Computed values

[PET-MAD-S 1.6 (machine-learned potential)] Ba2SrTi3O9 (space group Pm), ε_biax = -1.6% in the (001) plane: volume = 13 Å³/atom
[optB88-vdW] LaIn2 (space group Imma): volume = 29 Å³/atom
[PBE+D3(BJ)] 6H-CdI2 (space group P-3m1), ε_biax = -1.5% in the (0001) plane: energy relative to the unstrained cell = 2.659 meV/atom, mean in-plane stress, positive in tension = -0.806 GPa
[WC] BiSbO4 (space group Cmmm), at 4 GPa: calculated band gap = 0.8 eV
[r2SCAN meta-GGA] ScAl2N3 (space group P3m1) (remark: doubtful: it includes the strain energy of another functional's geometry): formation energy = -1.6 eV/atom
[PBE0@PBE] HfGeSi2O8 (space group Pm), ε_biax = +1.5% in the (010) plane: calculated band gap = 4.5 eV
[r2SCAN meta-GGA] Pb2TiSnO6 (space group Pmm2): electron effective mass = 0.65 m_e
[PBE+D3(BJ)] SnGeS4 (space group P3m1): formation energy = -0.4 eV/atom
[HSE06 hybrid DFT] Re2S3Se, two-dimensional (2D) nanosheet (remark: doubtful: this k-mesh is coarse for a metal): work function = 4.8 eV
[SCAN] NbWTe3S, two-dimensional (2D) nanosheet: density of states within about 0.2 eV of the Fermi level = 0.687 states/eV per atom
[rev-vdW-DF2] Pb2BiTaO6 (space group Pmm2), at 3 GPa: longest distance from Bi to its first shell of neighbours = 2.335 Å, change in volume = -4.874 %
[DFT-LDA] Pb4Se3Te (space group Imm2): formation energy = -0.3 eV/atom
[EAM (force field)] Fe6PtPd (space group P4/mmm): lowest optical phonon at the zone centre (negative if imaginary) = 98.51 cm⁻¹
[DFT (PBE)] InGaPSb (space group P3m1), -2.4% biaxial strain in the (0001) plane (remark: doubtful: the gap is so narrow that the bands may be crossed or inverted): calculated smallest direct gap = 0.038 eV
[SevenNet-l3i5 (machine-learned potential)] MgIr2Sn (space group Fm-3m): formation energy = -0.3 eV/atom
[DFT (PBEsol)] Mg3Al2O6 (space group R3m) (remark: doubtful): hole mass (harmonic mean over directions) = 2.802 m_e